tetragonal LaMnIrGe₂ (I4̄m2, #119) by DFT-r2SCAN → La 5d orbital occupancy per atom 2.3, EF-referenced center of mass of the occupied La 5d partial DOS -2.78 eV, La 4f orbital occupancy per atom 0.2, EF-referenced center of mass of the occupied La 4f partial DOS -2.13 eV, Mn 3d orbital occupancy per atom 5.6, EF-referenced center of mass of the occupied Mn 3d partial DOS -3.12 eV
tetragonal Ba₂LaBiO₆ (I4/m, #87) by DFT-r2SCAN → Bi 6s orbital occupancy per atom 1.0, centre of gravity of the occupied Bi 6s states with respect to the top of the valence band -7.82 eV, Bi 6p orbital occupancy per atom 1.1, centre of gravity of the occupied Bi 6p states with respect to the top of the valence band -3.27 eV, O 2p orbital occupancy per atom 5.0, centre of gravity of the occupied O 2p states with respect to the top of the valence band -1.25 eV
orthorhombic Ba₂Y(CO₃)₂F₃ (Pbcn, #60) by DFT-r2SCAN → O 2p orbital occupancy per atom 4.8, centre of gravity of the occupied O 2p states with respect to the top of the valence band -2.81 eV, F 2p orbital occupancy per atom 5.7, centre of gravity of the occupied F 2p states with respect to the top of the valence band -2.89 eV
tetragonal Sc₆MgAl (P4/mmm, #123) by DFT-r2SCAN → Sc 3d orbital occupancy per atom 1.9, EF-referenced center of mass of the occupied Sc 3d partial DOS -0.93 eV, Al 3p orbital occupancy per atom 2.9, EF-referenced center of mass of the occupied Al 3p partial DOS -1.78 eV
tetragonal LaIrPN (P4/nmm, #129) by DFT-r2SCAN → P 3p orbital occupancy per atom 2.7, EF-referenced center of mass of the occupied P 3p partial DOS -6.59 eV, N 2p orbital occupancy per atom 4.0, EF-referenced center of mass of the occupied N 2p partial DOS -4.76 eV
orthorhombic TlCaBr₃ (thallium calcium bromide) (Cmcm, #63) by r2SCAN+rVV10 → Tl 6s orbital occupancy per atom 2.0, centre of gravity of the occupied Tl 6s states with respect to the top of the valence band -3.19 eV, Tl 6p orbital occupancy per atom 0.8, Br 4p orbital occupancy per atom 5.6, centre of gravity of the occupied Br 4p states with respect to the top of the valence band -1.50 eV
monoclinic Sr₃Pd₂Cu₄ (C2/m, #12) by DFT-r2SCAN → Pd 4d orbital occupancy per atom 9.7, EF-referenced center of mass of the occupied Pd 4d partial DOS -2.76 eV, Cu 3d orbital occupancy per atom 9.9, EF-referenced center of mass of the occupied Cu 3d partial DOS -2.72 eV
Y4RuCu2Zn (R-3m) by DFT-r2SCAN → Y 4d orbital occupancy per atom 2.3, EF-referenced center of mass of the occupied Y 4d partial DOS -1.90 eV, Ru 4d orbital occupancy per atom 7.6, EF-referenced center of mass of the occupied Ru 4d partial DOS -1.71 eV, Cu 3d orbital occupancy per atom 9.7, EF-referenced center of mass of the occupied Cu 3d partial DOS -3.08 eV
orthorhombic WRh₂Pt (Ama2, #40) by DFT-r2SCAN → W 5d orbital occupancy per atom 4.7, EF-referenced center of mass of the occupied W 5d partial DOS -3.75 eV, Rh 4d orbital occupancy per atom 8.2, EF-referenced center of mass of the occupied Rh 4d partial DOS -3.36 eV, Pt 5d orbital occupancy per atom 8.8, EF-referenced center of mass of the occupied Pt 5d partial DOS -4.52 eV
rhombohedral CsK₂PuF₆ (R3, #146) by r2SCAN+U → Cs 5p orbital occupancy per atom 5.9, centre of gravity of the occupied Cs 5p states with respect to the top of the valence band -8.68 eV, K 3p orbital occupancy per atom 6.0, centre of gravity of the occupied K 3p states with respect to the top of the valence band -13.62 eV, Pu 6d orbital occupancy per atom 0.9, centre of gravity of the occupied Pu 6d states with respect to the top of the valence band -5.38 eV
orthorhombic ZrTi₂Co (Pnma, #62) by DFT-r2SCAN → Zr 4d orbital occupancy per atom 3.2, EF-referenced center of mass of the occupied Zr 4d partial DOS -1.64 eV, Ti 3d orbital occupancy per atom 2.9, EF-referenced center of mass of the occupied Ti 3d partial DOS -1.58 eV, Co 3d orbital occupancy per atom 7.9, EF-referenced center of mass of the occupied Co 3d partial DOS -2.03 eV
K3CaMg2F9 (P-3m1) by DFT-r2SCAN → K 3p orbital occupancy per atom 6.0, centre of gravity of the occupied K 3p states with respect to the top of the valence band -9.63 eV, F 2p orbital occupancy per atom 5.8, centre of gravity of the occupied F 2p states with respect to the top of the valence band -1.06 eV